At the rev-vdW-DF2 level, the surface reaction SiH(CH₃)₃_ads → SiH(CH₃)₂_ads + CH₃_ads over Cu(111) (remark: this method missed its lab check; a lower path, on which other bonds change too, may exist; only an estimate, as no saddle converged) shows an activation barrier from the adsorbed reactant of 1.16 eV and an energy of the transition state relative to the gas-phase reactant of 0.61 eV.